Calculated properties

Ga2PtFe(110) (#123) (d_slab = 8.4 Å) was studied in DFT (PBEsol) (remark: doubtful), where its E_surf equals 1.43 J/m2.

Within WC, B1 RbF(001) (d_slab = 16.8 Å) (remark: doubtful: it includes the strain energy of another functional's geometry) is found to have an E_surf of 0.14 J/m2.